Calculated properties

At the r²SCAN+rVV10 level, one Y atom on a free-standing trigonal-prismatic (1H) MoTe2 monolayer lacking one Te atom in the upper face and the Te atom directly beneath it (at its most stable site) shows a perpendicular distance from the mid-plane of the sheet of 0.00 Å, a QTAIM charge of Y of 1.51 e, a Hirshfeld-partitioned spin magnetization on Y of 0.17 Bohr magnetons, a spin moment of the whole cell (N↑ − N↓) of 1 Bohr magnetons, a shortest Y–Mo distance d_min of 2.77 Å and a shortest Y–Te distance d_min of 3.18 Å.
At the optB88-vdW on rev-vdW-DF2 geometries level, an ordered monolayer of the phosphonic acid C12H27O3P (R-PO(OH)2 → RPO3H* + ½ H2, R = dodecyl) on clean Ir(111) single-crystal surface (5.24 × 10¹⁴ molecules/cm², 1 per cell) (remark: not checked against measurements; a thicker slab probably binds a little more strongly) shows a monolayer formation energy per molecule from the uncoated substrate and the vapor (negative values favorable) of -2.59 eV.